Simulation summary

We ran r2SCAN+U on Ca3WO6 in P-31c and found that its crystallographic density Dx is 4.67 g/cm^3 and its energy relative to competing phases is 38 meV/atom.
We ran r²SCAN on W2Fe5Al3 in I4/m and found that its crystallographic density Dx is 9.90 g/cm^3, its cohesive energy per atom is 5.10 eV atom⁻¹ and its total DOS at the Fermi energy is 0.22 per eV per atom.
When CsTlHfO3 in I4mm is calculated with HSE06, the atomic volume is 23.1 Å³/atom.
We ran r²SCAN on NbAu5Ga2 in Pbam and found that its elastic shear modulus is 33 GPa and its E is 90 GPa.